DFT results

Formula  Symmetry  System  Theory  Remark  D(E) averaged from about 0.4 eV below to about 0.4 eV above E_F [states/eV per atom]
SrMg2Ag  P4/mmm  -  AM05  -  0.577
SnSiGe2  R3m  -  DFT (LDA)  -  0.056
TaMoSe3Te  P3m1  -  MS2  doubtful  0.439
Th2GaH4  I4/mcm  substitutional Si impurity at the Ga site (Si_Ga), 1 in 6  DFT (r2SCAN)  doubtful: the average over energy may be far from the value at the Fermi level itself, and can even change the other way  0.237